Computed values

Calculations on the (10-10) surface of CuPtF6 (R-3) (5.8 Å film) with r2SCAN+rVV10 (remark: doubtful: it includes the strain energy of another functional's geometry) yield a surface energy of 0.80 J/m2.
With r2SCAN+SOC, we obtain for SrAuIn(100) (Pnma, #62) (t_film = 7.7 Å) (remark: doubtful: it includes the strain energy of another functional's geometry) a surface energy of 0.83 J/m2.
With HSE06, we obtain for the (101) surface of Ba2Sr4Bi3O2 (I4/mmm) (9.9 Å film) (remark: doubtful: it includes the strain energy of another functional's geometry) a surface energy of 0.52 J/m2.
Calculations on Li2SrSe2(11-20) (P-3m1, #164) (t_film = 12.9 Å) with TPSS (remark: doubtful: it includes the strain energy of another functional's geometry) yield a surface energy of 0.54 J/m2.
Calculations on TiNi4Al5(110) (P4/mmm, #123) (t_film = 6.0 Å) with PET-OMat-S (machine-learned potential) yield a surface energy of 1.58 J/m2.
Calculations on NiSiO3(001) (C2/c, #15) (t_film = 7.3 Å) with r2SCAN+rVV10 (remark: doubtful: the cells may differ in a second way, such as a distortion that only some of them made, so their differences needn't come from the stated change) yield a surface energy of 1.56 J/m2.
Calculations on La3PdZn(100) (C2/m, #12) (t_film = 8.2 Å) with r2SCAN yield a surface energy of 0.90 J/m2.
Calculations on Sr3SiO(100) (Pnma, #62) (t_film = 3.5 Å) with r2SCAN+rVV10 yield a surface energy of 0.82 J/m2.
Calculations on Au2Cu3Al2(001) (C2/m, #12) (t_film = 12.6 Å) with r2SCAN yield a surface energy of 1.23 J/m2.
Calculations on the (11-20) surface of CsRbZn2P2 (P-3m1) (10.2 Å film) with r2SCAN yield a surface energy of 0.40 J/m2.
Calculations on MgPdAuZn(110) (F-43m, #216) (t_film = 6.6 Å) with rMS-RPBEl (remark: doubtful: it includes the strain energy of another functional's geometry) yield a surface energy of 0.98 J/m2.
With r2SCAN, we obtain for LuWO4(010) (P2/c, #13) (t_film = 5.5 Å) a surface energy of 0.89 J/m2.